Computed values

## cubic yttrium oxide in Ia-3, #206, H interstitial, q = +1
r2SCAN results
Y Bader charge averaged over 2 atoms located 3.1 Å from the center of the defect: 2.21 e
Y Bader charge (one atom, 3.2 Å from the defect center): 2.20 e
O Bader charge (one atom, 3.4 Å from the defect center): -1.47 e
O Bader charge (one atom, 3.6 Å from the defect center): -1.46 e
Y Bader charge (one atom, 3.7 Å from the defect center): 2.20 e
O Bader charge (one atom, 3.7 Å from the defect center): -1.47 e

## alpha-germanium, substitutional Y impurity, at the measured lattice, charge +1, atom: Y with 10 Ge at 2.69 to 3.65 Å, part of the defect
r2SCAN results
ground-state q_Bader(Y): 1.60 e

## Y adatom on free-standing graphene with a hexavacancy (one six-membered ring missing) whose 6 rim atoms are replaced by O, at its landing site
r2SCAN+rVV10 results
Bader charge of Y: 1.32 e
nearest-neighbour Y–O distance: 2.75 angstrom

## aluminum phosphide (AlP) in F-43m, #216, yttrium replacing aluminum at the intrinsic stacking fault on the (111) plane, q = 0
r2SCAN (VASP) results
net atomic charge of Y from Bader analysis, site nearest the fault plane: 1.8 e
d_min(Y–P) at the site closest to the fault plane: 2.647 angstrom
off-site shift Δr(Y) at the site closest to the fault: 0.14 angstrom
Bader charge on Y in the bulk-like region far from the fault: 1.8 e
shortest Y–P bond length far from the fault: 2.644 angstrom
off-center displacement of Y far from the fault: 0.02 angstrom

## indium arsenide (InAs) in F-43m, #216, yttrium replacing indium at the intrinsic stacking fault on the (111) plane, q = 0
r2SCAN (VASP) results
net atomic charge of Y from Bader analysis, site nearest the fault plane: 1.8 e
d_min(Y–As) at the site closest to the fault plane: 2.766 angstrom
off-site shift Δr(Y) at the site closest to the fault: 0.05 angstrom
Bader charge on Y in the bulk-like region far from the fault: 1.8 e
shortest Y–As bond length far from the fault: 2.764 angstrom
off-center displacement of Y far from the fault: 0.01 angstrom

## single Y atom on freestanding pristine monolayer 1T-HfSe2, at its landing site
r2SCAN+rVV10 results
Bader charge of Y: 1.76 e
nearest-neighbour Y–Se distance: 2.60 angstrom
nearest-neighbour Y–Hf distance: 3.70 angstrom

## isolated Y atom on defective free-standing ML 1H-WS2 (one V_S, upper S sublayer), adsorption geometry, approach from the underside
r2SCAN+rVV10 results
Bader charge of Y: 1.35 e
local magnetic moment on the Y atom from Hirshfeld partitioning: 1.01 μB
net magnetic moment (spin): 3 μB
nearest-neighbour Y–S distance: 2.59 angstrom
nearest-neighbour Y–W distance: 3.37 angstrom

## Y interstitial in a-SiO2, charge: +1, configurational average over supercells
r2SCAN results
remark: a learned potential made the glass
Bader charge of Y at the migration saddle point: 1.85 e
total magnetic moment at the transition state of migration: 0 μB
distance from Y to its nearest atom at the transition state of migration: 2.09 angstrom
E_strain(TS) of the amorphous host, migration: 6.54 eV